First-principles data

With HSE06, we obtain for Ta2O5 (ditantalum pentoxide) (space group Pmmn) a computed band gap of 3.79 eV. When Ta2O5 (phase not stated) is measured, the band gap is 4.2 eV (300 K).